First-principles data

PBE0@PBE gives Ge$_2$N$_2$O (space group #36) (under uniaxial strain of -2% in the [010] direction) a calculated E$_g$ (direct) of 5.204 eV. M11 predicts that NaCl-type MgTe ([001] axis strained by +1%, remaining dimensions unchanged) has a calculated E$_g$ (direct) of 7.697 eV and a median optical transition energy of 10.33 eV. In the lab, unstrained MgTe (zincblende, F-43m) shows a band gap of 3.4 eV (direct, low temperature). r²SCAN predicts that YbRbSe$_2$ (space group #166) (biaxial ε$_∥$ = +0.5%, (0001) plane) (remark: 4f levels left out) has a calculated E$_g$ (direct) of 3.244 eV. BLYP predicts that Bi$_2$Cu$_3$K$_2$Rb (space group #166) has a calculated E$_g$ (direct) of 1.243 eV. TPSSh gives In$_3$AuAs$_2$S$_2$ (space group #115) (remark: doubtful: the run may have ended in a false, metastable or unconverged electronic or spin state) a calculated E$_g$ (direct) of 0.275 eV. r2SCAN+rVV10 gives Pb2SnHf3O9 (space group P4/mmm) a calculated E$_g$ (direct) of 2.534 eV. LDA predicts that Sn$_2$ZrHfS$_8$ (space group #12) (biaxial ε$_∥$ = +2.4%, (001) plane) (remark: doubtful: the gap is so narrow that the bands may be crossed or inverted) has a calculated E$_g$ (direct) of 0.027 eV. HSE06 gives La3CuZrS7 (space group P63) (+1.2% biaxial strain in the (10-10) plane) a calculated E$_g$ (direct) of 2.888 eV, a harmonic mean of the directional hole effective masses of 1.276 m0, a strain energy E$_s$ of 1.529 meV per atom and an avg. in-plane stress (+ = tension) of 0.781 GPa. RS-DDH gives zinc-blende BeS (space group #216) (biaxial ε$_∥$ = -2%, (001) plane) a calculated E$_g$ (direct) of 7.013 eV. HSE06 gives Mg$_4$PbS$_3$Se$_2$ (space group #107) a calculated E$_g$ (direct) of 1.768 eV. DD-PBE0 gives Bi$_2$Sr$_5$OTe (space group #123) (at 1.5 GPa) a calculated E$_g$ (direct) of 1.168 eV. TPSSh gives HfSn$_2$Ge$_3$Se$_{12}$ (space group #1) a calculated E$_g$ (direct) of 1.988 eV. HISS predicts that C$_{12}$H$_{12}$Cl$_4$N$_2$Ni (space group #2) (in the C$_{12}$H$_{12}$Cl$_4$N$_2$Pd lattice) has a calculated E$_g$ (direct) of 3.016 eV. HSE06+D3 gives CO2 (space group P42/mnm) (at 1.5 GPa) a calculated E$_g$ (direct) of 8.976 eV. HSE06 predicts that Zn$_4$PbSe$_5$ (space group #119) has a calculated E$_g$ (direct) of 2.067 eV. r2SCANh predicts that YLi$_2$NaP$_2$ (space group #164) (in the NaLi$_2$AcP$_2$ lattice) has a calculated E$_g$ (direct) of 2.203 eV.